{"compound": "PtCoO2", "space_group": "R-3m", "system": "(11-20) surface, 5.6 Å film", "method": "DFT-PBEsol", "surface energy [J/m2]": 1.86}